Computed values

With transition-state theory on r2SCAN+rVV10, we obtain for the reaction Si(nBu)(OH)3 → Si(nBu)(OH)2* + OH* (Si(nBu)(OH)3 = butyltrihydroxysilane) on amorphous HfO$_2$ surface bearing 6.7 OH groups per nm² (in-plane cell area 1.19 nm², pressure of the gas 10 Pa) (remark: this method missed its lab check on sticking probabilities; one patch of a glass that a learned potential made; other bonds change too; the product can fall back, so it assumes a further step that takes 1 s; with estimated vibrations) a log10 of the net rate per site in s⁻¹, ignoring competing reactions (150 °C) of -8.5, a log10 of the net rate per site in s⁻¹, ignoring competing reactions (250 °C) of -6.9, a log10 of the net rate per site in s⁻¹, ignoring competing reactions (350 °C) of -6.9 and a log10 of the net rate per site in s⁻¹, ignoring competing reactions (450 °C) of -8.2.
With transition-state theory on HSE06-D3(BJ)//r2SCAN+rVV10, we obtain for the reaction O-H* + Ru(EtCp)2 → O-Ru(EtCp)* + EtCpH (Ru(EtCp)2 = bis(ethylcyclopentadienyl)ruthenium) at a full inhibitor layer of bis(dimethylamino)dimethylsilane (bound by SiMe2(NMe2)2 + H* → SiC4H12N* + C2H7N; 2.0 per nm²) on β-Si$_3$N$_4$(0001) surface with OH and NH densities of 6.0 and 6.0 nm⁻², respectively (in-plane cell area 1.50 nm², pressure of the gas 10 Pa) (remark: not checked against measurements; from a constrained structure, not a true saddle; the final products' energy is unknown; the slab has a lower form; with estimated vibrations) a log10 of the net rate per site in s⁻¹, ignoring competing reactions (150 °C) of -46.9, a log10 of the net rate per site in s⁻¹, ignoring competing reactions (250 °C) of -38.2 and a log10 of the net rate per site in s⁻¹, ignoring competing reactions (350 °C) of -32.2.
With transition-state theory on rev-vdW-DF2//r2SCAN+rVV10, we obtain for the reaction Ru(dmbd)(CO)3 → Ru(dmbd)(CO)2* + CO* (Ru(dmbd)(CO)3 = tricarbonyl(2,3-dimethylbutadiene)ruthenium) at a full inhibitor layer of (dimethylamino)trimethylsilane (bound by SiMe3(NMe2) → SiC5H14N* + ½ H2; 1.9 per nm²), less one molecule per cell, on bare Ru(0001) surface (in-plane cell area 1.57 nm², pressure of the gas 10 Pa) (remark: not checked against measurements; from a constrained structure, not a true saddle; the product can fall back, so it assumes a further step that takes 1 s; with estimated vibrations) a log10 of the net rate per site in s⁻¹, ignoring competing reactions (150 °C) of 3.6, a log10 of the net rate per site in s⁻¹, ignoring competing reactions (250 °C) of 3.0 and a log10 of the net rate per site in s⁻¹, ignoring competing reactions (350 °C) of 2.5.
Calculations on the reaction Ru(EtCp)2 → C14H17Ru* + H* (by C-H scission, and then H2O leaves to the gas; Ru(EtCp)2 = bis(ethylcyclopentadienyl)ruthenium) at a full inhibitor layer of acetic acid (bound by AcOH + OH* → C2H3O2* + H2O; 5.7 per nm²), less one molecule per cell, on wurtzite CoO(0001) with 5.7 bridging OH per nm² (a model of cobalt's native oxide) (1.40 nm² cell, gas at 10 Pa) with transition-state theory on rev-vdW-DF2//r2SCAN+rVV10 (remark: not checked against measurements; this method nearly closes the oxide's gap; with estimated vibrations) yield a log10 of the net rate per site in s⁻¹, ignoring competing reactions (150 °C) of -20.1, a log10 of the net rate per site in s⁻¹, ignoring competing reactions (250 °C) of -15.7 and a log10 of the net rate per site in s⁻¹, ignoring competing reactions (350 °C) of -12.7.
Calculations on the reaction [C2H3O2]* + HfCl4 → Cl* + [C2H3O2]HfCl3 at a full inhibitor layer of acetic acid (bound by AcOH + OH* → C2H3O2* + H2O; 3.4 per nm²), less one molecule per cell, on amorphous SiO$_2$ surface bearing 4.1 OH groups per nm² (in-plane cell area 1.45 nm², pressure of the gas 10 Pa) with transition-state theory on ωB97M-V//r2SCAN+rVV10 (remark: not checked against measurements; one patch of a glass that a learned potential made; the slab has a lower form; with estimated vibrations) yield a log10 of the net rate per site in s⁻¹, ignoring competing reactions (150 °C) of -4.1, a log10 of the net rate per site in s⁻¹, ignoring competing reactions (250 °C) of -1.6 and a log10 of the net rate per site in s⁻¹, ignoring competing reactions (350 °C) of -1.3.
With transition-state theory on optB88-vdW//r2SCAN+rVV10, we obtain for the reaction Hf(NMe2)4 → Hf(NMe2)3* + NMe2* (Hf(NMe2)4 = tetrakis(dimethylamido)hafnium) at a full inhibitor layer of pyrrole (bound by pyrrole → C4H4N* + ½ H2; 4.0 per nm²), less one molecule per cell, on bare Cu(111) (1.48 nm² cell, gas at 10 Pa) (remark: not checked against measurements; from a constrained structure, not a true saddle; the inhibitors move aside, over an unknown barrier; the product can fall back, so it assumes a further step that takes 1 s; with estimated vibrations) a log10 of the net rate per site in s⁻¹, ignoring competing reactions (150 °C) of -1.0, a log10 of the net rate per site in s⁻¹, ignoring competing reactions (250 °C) of -4.4 and a log10 of the net rate per site in s⁻¹, ignoring competing reactions (350 °C) of -6.6.
With transition-state theory on optB88-vdW//r2SCAN+rVV10, we obtain for the reaction O-H* + HfCp2Cl2 → O-Hf(C5H5)2Cl* + HCl (HfCp2Cl2 = dichlorobis(cyclopentadienyl)hafnium) on TiN(111), with a full layer of O in the places of the next N, and H on one O in three (0.93 nm² cell, gas at 10 Pa) (remark: r2SCAN+rVV10 missed its lab check on sticking probabilities; a lower path may exist) a log10 of the net rate per site in s⁻¹, ignoring competing reactions (150 °C) of -6.1, a log10 of the net rate per site in s⁻¹, ignoring competing reactions (250 °C) of -5.5, a log10 of the net rate per site in s⁻¹, ignoring competing reactions (350 °C) of -5.0 and a log10 of the net rate per site in s⁻¹, ignoring competing reactions (450 °C) of -4.7.
Calculations on the reaction [C4H10O3P]* + Mo(CO)6 → [C4H10O3P]Mo(CO)5* + CO at a full inhibitor layer of butylphosphonic acid (bound by BuPO3H2 + OH* → PC4H10O3* + H2O; 5.4 per nm²) on amorphous Al$_2$O$_3$ surface bearing 7.2 OH groups per nm² (in-plane cell area 1.11 nm², pressure of the gas 10 Pa) with transition-state theory on optB88-vdW//r2SCAN+rVV10 (remark: not checked against measurements; a higher saddle may lie on the way; from a constrained structure, not a true saddle; one patch of a glass that a learned potential made; the constraint may raise the top; the reference layer relaxed to a lower form; the slab has a lower form; with estimated vibrations) yield a log10 of the net rate per site in s⁻¹, ignoring competing reactions (150 °C) of -21.4, a log10 of the net rate per site in s⁻¹, ignoring competing reactions (250 °C) of -17.4 and a log10 of the net rate per site in s⁻¹, ignoring competing reactions (350 °C) of -14.6.